crystal & system & theory & remark & net number of Ir atoms deposited per unit area per cycle at 400 °C [atoms/nm²] \\
\hline
thermal ALD of Ir on Ir(111) using Ir(CH2CHCH2)3 and H2O2 & doses: 10 Pa for 2 s then 100 Pa for 10 s, with 5 s purges & a mean-field microkinetic model on optB88-vdW//rev-vdW-DF2 (worse than guessing on published processes) & this model missed its lab check; the precursor already loosens a ligand as it lands; the model has no sink for the precursor's carbon, so any that stays limits growth; unlimited, CVD-like growth from an endless supply of gas, with solid C favoured; the outcome rests on a by-product's vapour pressure, which is very unsure & 0.48 \\